[DD-RSH-CAM] YBS₃ (space group C2/m), +1.5% biaxial strain in the (001) plane: calculated lowest direct band-gap energy E_dir = 2.796 eV
[rVV10] PtTe₅ (space group Cmmm), at 1.5 GPa: calculated VBM–CBM gap = 0.00 eV
[r2SCAN+D3(BJ)] BiCaAsO₆ (space group P312): formation energy = -1.72 eV/atom
[PBEsol] AuAg₃Ca₄P₄ (space group Imm2): density of states within about 0.4 eV of the Fermi energy = 0.189 states/eV per atom
[r2SCAN+D3(BJ)] SiSSe (space group Ima2), -1% biaxial strain in the (010) plane: calculated VBM–CBM gap = 2.56 eV
[HSE06] Pd₄Se (space group P4̄2₁c) (remark: without LO-TO splitting): highest Γ-point phonon frequency = 224 1/cm
[HSE06] Sc₄HgAs₄Se (space group R3m), -1.5% uniaxial strain along [11-20]: cell length c = 52.73 angstrom, volumetric mass density = 4.424 g/cc, average nearest-neighbor distance = 2.610 angstrom, shortest Se–neighbor distance in the first coordination shell = 2.572 angstrom, first-shell Se bond distance (max.) = 2.748 angstrom, average transverse strain = 0.602 %
[PBEsol] Y3FeZn2 (space group P4/mmm): S-wave velocity of the polycrystalline material = 2.219 km s⁻¹, elastic Debye temperature θD = 268.9 K